Calculated properties

Within r2SCAN+rVV10, a two-dimensional crystal of NbMoSe4 (space group #8) (layer number N = 1) is found to have a N(E) within ~0.2 eV of E_F of 0.545 states/eV per atom.
A (11-20) film of AuAg (about 9 Å thick ({110} on the underlying cubic axes), with Cd for the outermost Ag) was studied in WC, where its N(E) within ~0.2 eV of E_F equals 0.330 states/eV per atom.
Within PBEsol, WMo2 (0 0 1) (space group #69) (film 13.3 angstroms in thickness) is found to have a N(E) within ~0.2 eV of E_F of 0.753 states/eV per atom.
Within WC, γ′-TaCo3 is found to have a N(E) within ~0.2 eV of E_F of 0.969 states/eV per atom and an average band velocity magnitude at E_F of 2.617 10⁵ m/s.
The (100) surface of ThSb2 (space group P4/nmm) (8.7 Å film) was studied in r2SCAN, where its N(E) within ~0.2 eV of E_F equals 0.613 states/eV per atom.
rutile RuO2 (0 0 1) (film 9.3 angstroms in thickness) was studied in PBEsol, where its N(E) within ~0.2 eV of E_F equals 0.433 states/eV per atom.
Within PBEsol, LiC6 (10-10) (space group #191) (film 7.5 angstroms in thickness) is found to have a N(E) within ~0.2 eV of E_F of 0.303 states/eV per atom.
A thin (100)-oriented layer of ordered W0.5Mo0.5Si2 (~8 Å slab cut parallel to the {001} planes of the tetragonal parent structure) was studied in WC, where its N(E) within ~0.2 eV of E_F equals 0.555 states/eV per atom.